First-principles data

Task: estimate the PBEsol ΔSCF on r2SCAN+rVV10 geometries result for a C atom (in C12H31MoN4, which has no bond to the surface; bonded to 3 H and N; C-N 1.48 Å; one of 3 alike) of reacted Mo(NtBu)2(NMe2)2 (turned into C12H31MoN4 (with H from the slab, with no bond to the surface)) on ruthenium (0001) bearing a complete H adlayer in the fcc positions (coverage 0.63 per nm²) (remark: its lab check passed, but had no case like this; other products may be lower; a charge-transfer final state, so the main line may lie higher).
Answer: core-level C 1s binding energy (from the Fermi level, calibrated to one measured line) 286.41 eV